DFT results

Within DFT-r2SCAN, a (011) slab of monoclinic calcium pyroarsenate (P2$_1$) is found to have a surface energy γ of 0.75 J m⁻².
Within DFT-r2SCAN, the (010) surface of K3BaTcSb3F24 (Pmm2) (remark: may be polar) is found to have a surface energy γ of 0.31 J m⁻².
Within DFT-r2SCAN, the (0001) surface of Ag2ScS2Cl (P-3m1) (remark: may be polar) is found to have a surface energy γ of 1.17 J m⁻².
A (10$\bar{1}$3) slab of hexagonal ScTiN$_2$ (P6$_3$/mmc) was studied in DFT-r2SCAN, where its surface energy γ equals 2.15 J m⁻².
Within DFT-r2SCAN, the (111) surface of SrSn (Cmcm) is found to have a surface energy γ of 0.52 J m⁻².
Within DFT-r2SCAN, a (001) slab of monoclinic TlCrGeSeS$_3$ (P2$_1$/m) is found to have a surface energy γ of 0.09 J m⁻².
A (011) slab of monoclinic Zr$_{12}$Ni$_{13}$Si$_{11}$ (Pm) (spin-unpolarized) was studied in DFT-r2SCAN, where its surface energy γ equals 2.17 J m⁻².
Within r2SCAN+rVV10, the (001) surface of Cs2Cd3S4 (Ibam) is found to have a surface energy γ of 0.36 J m⁻².
A (001) slab of orthorhombic SrYRh$_2$ (Pmmn) was studied in DFT-PBEsol, where its surface energy γ equals 0.34 J m⁻².
A (310) slab of cubic Mn$_6$Ti$_8$O$_{25}$ (Pm$\bar{3}$m) was studied in r2SCAN+rVV10 (remark: perhaps lowered by a distortion), where its surface energy γ equals 1.16 J m⁻².
Within DFT-r2SCAN, the (011) surface of Al3BC (Pnma) is found to have a surface energy γ of 1.67 J m⁻².
Within r2SCAN+rVV10, a (110) slab of tetragonal LiInZr$_2$S$_6$ (I4$_1$/amd) is found to have a surface energy γ of 0.64 J m⁻².
Within DFT-r2SCAN, a (21$\bar{3}$0) slab of hexagonal Co$_6$GeSi (P$\bar{6}$m2) is found to have a surface energy γ of 1.71 J m⁻².
A (100) slab of tetragonal Ti$_2$CN (I4$_1$/amd) was studied in DFT-r2SCAN, where its surface energy γ equals 1.61 J m⁻².
A (001) slab of tetragonal Hf$_6$Ga$_3$Ge$_5$Si$_2$Te$_2$ (I$\bar{4}$m2) was studied in r2SCAN+rVV10, where its surface energy γ equals 0.27 J m⁻².
The (105) surface of Cu2MgO4 (I41/amd) was studied in r2SCAN+U (remark: may be polar), where its surface energy γ equals 1.04 J m⁻².
Within DFT-r2SCAN, a (11$\bar{2}$0) slab of rhombohedral MgNi$_3$Cu$_2$ (R3m) is found to have a surface energy γ of 1.76 J m⁻².
A (212) slab of tetragonal TiPdPt$_2$ (P4/mmm) was studied in DFT-r2SCAN, where its surface energy γ equals 2.10 J m⁻².
Within DFT-r2SCAN, a (100) slab of orthorhombic Sc$_3$WRe$_5$ (Imma) is found to have a surface energy γ of 2.88 J m⁻².
A (112) slab of monoclinic NaLaMgTeO$_6$ (Pc) was studied in DFT-r2SCAN, where its surface energy γ equals 1.35 J m⁻².
A (10$\bar{1}$1) slab of hexagonal AlTi$_6$O$_3$ (P6$_3$/mmc) was studied in DFT-r2SCAN, where its surface energy γ equals 2.10 J m⁻².
The (110) surface of Ca2MgTeO6 (P21/c) was studied in DFT-r2SCAN, where its surface energy γ equals 1.55 J m⁻².
Within DFT-r2SCAN, a (001) slab of monoclinic ScTiNiSi$_2$ (C2/m) (spin-unpolarized) is found to have a surface energy γ of 1.82 J m⁻².
A (11$\bar{2}$) slab of monoclinic KCdAlP$_2$ (P2/m) was studied in DFT-r2SCAN, where its surface energy γ equals 0.49 J m⁻².
Within r2SCAN+rVV10, the (110) facet of cubic Cs2TlAgCl6 (Fm-3m) is found to have a surface energy γ of 0.31 J m⁻².
Within DFT-r2SCAN, a (011) slab of MnP-type cobalt arsenide is found to have a surface energy γ of 1.03 J m⁻².
Within r2SCAN+rVV10, a (110) slab of orthorhombic CdBe$_4$Te$_5$ (Imm2) (remark: may be polar) is found to have a surface energy γ of 0.57 J m⁻².
Within r2SCAN+rVV10, a (010) slab of orthorhombic Be$_3$Se$_2$S (Cmc2$_1$) is found to have a surface energy γ of 0.69 J m⁻².
Within r2SCAN+rVV10, a (010) slab of orthorhombic Ir$_2$Te$_3$Se$_3$ (Pmn2$_1$) is found to have a surface energy γ of 0.85 J m⁻².
The (010) surface of Ga3BAs4 (Pmn21) was studied in DFT-r2SCAN, where its surface energy γ equals 0.63 J m⁻².
Within DFT-r2SCAN, the (0001) surface of SrY2Al2Ge2Te3 (R3m) is found to have a surface energy γ of 0.04 J m⁻².
Within r2SCAN+rVV10, a (111) slab of tetragonal Pt$_8$GaAs (P4/m) is found to have a surface energy γ of 1.46 J m⁻².